First-principles data

Zn2SnMgO4 in Cm; HSE06; electron effective mass 0.60 m0
TiZr3Mg4O12 in P-1; HSE06; electron effective mass 1.22 m0
AgCuCs2O2 in Fmmm; r2SCAN+D3(BJ); electron effective mass 0.41 m0
Li4OBrCl in Cmcm; PBEsol; electron effective mass 0.47 m0
RhTlFr2F6 in Fm-3m; r²SCAN; electron effective mass 1.05 m0
SiGeS4 in I41/a; MS2; electron effective mass 0.41 m0
Al4GaInSb2As4 in Cm; GAM (remark: doubtful: the gap is so narrow that the bands may be inverted); electron effective mass 0.03 m0
La2GeI2 in P-3m1, sheet, N = 2 layers; rVV10; electron effective mass 0.25 m0
MgCdZn2S4 in I-42m; HSE06; electron effective mass 0.21 m0
PbGeI4 in C2/m, sheet, N = 2 layers; LDA; electron effective mass 0.23 m0
Al4GaPAs4 in Cm; r²SCAN (remark: doubtful); electron effective mass 0.32 m0
BiSb3P4S4 in P1; r2SCAN+rVV10; electron effective mass 0.32 m0
Ca2SnTe3 in P-3m1; HSE06; electron effective mass 0.23 m0
Hf4S7Se in Cm; r2SCAN+rVV10 (remark: doubtful); electron effective mass 0.60 m0
AsNbO4 in P-1, sheet, 1 layer; rVV10; electron effective mass 1.83 m0
InSeO3F in P-1; vdW-DF3-opt1; electron effective mass 0.69 m0
Al3B2As5 in Imm2; r²SCAN; electron effective mass 0.31 m0
Sb4S2SeTe3 in Cm; HSE06+D3(BJ); electron effective mass 0.87 m0
Fr5HF4 in I4/m; r²SCAN; electron effective mass 0.60 m0
Ba2GeNAs in P21/m; r2SCAN+SOC (remark: doubtful: the gap is so narrow that the bands may be inverted); electron effective mass 0.28 m0
In2Se2S3 in C2/m; r2SCAN+D3(BJ); electron effective mass 0.25 m0
Zn4HgS4Se in Imm2; mBEEF; electron effective mass 0.19 m0
ZnRuLaSr2BaO8 in Amm2; r²SCAN (remark: doubtful); electron effective mass 1.90 m0
Ag3PO3 in R3c; r2SCAN+D4; electron effective mass 0.48 m0